DFT results

## wurtzite AlN (space group P63mc), Hf on Al's site next to Ti on Al's site, charge -1, spin 3/2, about C1 symmetry, nucleus: Al with 4 N at 1.80 to 1.91 Å, 3.2 Å from the atom with the most spin
DFT-HSE06 results
remark: the ground state is unsure; the isotropic part lacks core polarization
aluminum-27 A-tensor principal value closest to zero: 16.0 MHz
principal ²⁷Al hyperfine coupling of second-largest magnitude: 16.4 MHz
largest-magnitude principal value of the ²⁷Al hyperfine tensor: 19.3 MHz

## α-Al2O3 (space group R-3c), Ni on Al's site, charge -1, spin 1, about C3 symmetry, nucleus: Al with 6 O at 1.89 to 1.94 Å, 2.62 Å from the atom with the most spin
DFT-HSE06 results
remark: the isotropic part lacks core polarization
aluminum-27 A-tensor principal value closest to zero: 0.52 MHz
principal ²⁷Al hyperfine coupling of second-largest magnitude: -2.44 MHz
largest-magnitude principal value of the ²⁷Al hyperfine tensor: -2.44 MHz